Computed values

[rev-vdW-DF2] MgO(111) covered with bridging OH at 13.1 per square nanometre, band of the bend of OH bonded to three Mg (the highest in wavenumber of 4 such; one mode per cell) at the reacting site after the step O-H* + Hf(NMe2)4 → O-Hf(NMe2)3* + HNMe2, computational cell 0.9 nm² in area (remark: not checked against measurements; the product may have lower forms): infrared band strength per cell for out-of-plane polarisation = 12 km/mol
[PBEsol (partly with r²SCAN force constants) + T-matrix and Boltzmann transport] zinc-blende CSi, Cr interstitial, defect charge +1, spin moment 5 μ_B, phonon-electron scattering not included (remark: the same calculation in r2SCAN missed its lab check on dopants that give free carriers; the defect's scattering is probably a little low; leaves out scattering by the defect's spin or reorientation; may not be converged in the phonon mesh): κ_ph (T = 300 K, n_def = 1 × 10¹⁷ cm⁻³) = 481 W/m-K, lattice thermal conductivity (LTC) with 1 × 10^18 defects/cm^3 at T = 300 K = 469 W/m-K, 300 K lattice thermal conductivity at a defect density of 1E19 cm-3 = 387 W/m-K, phononic thermal conductivity at 300 K with 1 × 10²⁰ defects per cubic centimeter = 207 W/m-K